Calculated properties

| Compound | System | Method | Remark | ΔE relative to the polar phase [meV per 5-atom cell] | Magnitude of the electrostatic potential drop across it [V] | Thickness t between the top and bottom planes of atoms [Å] |
|---|---|---|---|---|---|---|
| In2Te3 monolayer (α-In2Se3 prototype) | lowest-energy configuration from a 2 × 1 cell search at the polar-phase lattice constants, P21 | r2SCAN+rVV10 | not checked against measurements; only roughly relaxed, and may have returned to the polar or another known form | 28.00 | 0.00 | 7.25 |